With r2SCAN meta-GGA, we obtain for Mo2SiGe3 (space group Amm2, no. 38) (remark: doubtful) an electron-phonon coupling constant λ of 0.102 and an electrons' mean free path at 300 K of 27.57 nm.
Calculations on Ti3Mo5 (space group Cmmm, no. 65) with r2SCAN meta-GGA yield an electron-phonon coupling constant λ of 0.941 and an electrons' mean free path at 300 K of 2.794 nm.
Calculations on TaMoCuPt (space group Pmmm, no. 47) (same cell size and shape as TaMoIrPt) with r2SCAN meta-GGA yield an electron-phonon coupling constant λ of 0.596 and an electrons' mean free path at 300 K of 4.632 nm.
With r2SCAN meta-GGA, we obtain for K2SnNbO6 (space group Fm-3m) (remark: doubtful) an electron-phonon coupling constant λ of 0.122 and an electrons' mean free path at 300 K of 7.154 nm.
With r2SCAN meta-GGA, we obtain for HfPt7 (space group Fm-3m) an electron-phonon coupling constant λ of 0.371 and an electrons' mean free path at 300 K of 5.863 nm.
Calculations on WRu (space group P-1, no. 2) with r2SCAN meta-GGA yield an electron-phonon coupling constant λ of 0.520 and an electrons' mean free path at 300 K of 5.740 nm.
Calculations on ZrZnInAl (space group Pmmm, no. 47) with r2SCAN meta-GGA yield an electron-phonon coupling constant λ of 0.185 and an electrons' mean free path at 300 K of 21.76 nm.
Calculations on Ir3Ru (space group Pm-3m) with r2SCAN meta-GGA yield an electron-phonon coupling constant λ of 0.459 and an electrons' mean free path at 300 K of 7.665 nm.
Calculations on Zn3Ag (space group Cmmm) with GGA-PBEsol yield an electron-phonon coupling constant λ of 0.408 and an electrons' mean free path at 300 K of 15.79 nm. In the lab, Ag0.25Zn0.75 (alloy, P63/mmc) shows an electron–phonon coupling constant of 0.312.
With r2SCAN meta-GGA, we obtain for CoZnSi (space group P21/m, no. 11) an electron-phonon coupling constant λ of 0.249 and an electrons' mean free path at 300 K of 8.402 nm.
With r2SCAN meta-GGA, we obtain for TiHf2NbC4 (space group Pmm2) an electron-phonon coupling constant λ of 0.452 and an electrons' mean free path at 300 K of 7.685 nm.
With r2SCAN meta-GGA, we obtain for RuCuP (space group F-43m, no. 216) (same cell size and shape as RuPdP) an electron-phonon coupling constant λ of 0.513 and an electrons' mean free path at 300 K of 4.973 nm.
With r2SCAN meta-GGA, we obtain for Ca2ZnAl (space group Cmcm, no. 63) an electron-phonon coupling constant λ of 0.405 and an electrons' mean free path at 300 K of 5.929 nm.
With r2SCAN meta-GGA, we obtain for AuCu4In (space group F-43m, no. 216) an electron-phonon coupling constant λ of 0.418 and an electrons' mean free path at 300 K of 10.31 nm.
With GGA-PBEsol, we obtain for Hf2Ge (space group I4/mcm, no. 140) (remark: doubtful: two programs disagree under PBEsol) an electron-phonon coupling constant λ of 0.258.
With r2SCAN meta-GGA, we obtain for W3Ag (space group Immm, no. 71) an electron-phonon coupling constant λ of 0.578 and an electrons' mean free path at 300 K of 4.248 nm.